Computed values

- adsorbate-free Ru(0001) paired with hydroxylated monoclinic-phase ZrO2(-111) bearing 4.5 bridging OH per square nanometre, initial uptake of tricarbonyl(trimethylenemethane)ruthenium after the inhibitor 3-hexyne (100 Pa; a full layer wherever it stays), precursor at 10 Pa: transition-state theory on optB88-vdW//r²SCAN+rVV10 (no better than guessing on published processes) (remark: r2SCAN+rVV10 missed its lab check on sticking probabilities; first steps on ideal surfaces, not a film's selectivity; the limits are for a further step that takes 1 s or no time; this approach missed its lab check on selectivity; uptake on Ru(0001) is rough; uptake on ZrO2 is rough) lower limit of log10 of the uptake-rate ratio Ru(0001)/ZrO2 at 150 °C -16.1, lower limit of log10 of the uptake-rate ratio Ru(0001)/ZrO2 at 250 °C -13.0, lower limit of log10 of the uptake-rate ratio Ru(0001)/ZrO2 at 350 °C -11.0, upper limit of the log10 uptake-rate ratio Ru(0001)/ZrO2 at 150 °C -12.0, upper limit of the log10 uptake-rate ratio Ru(0001)/ZrO2 at 250 °C -7.4, upper limit of the log10 uptake-rate ratio Ru(0001)/ZrO2 at 350 °C -6.0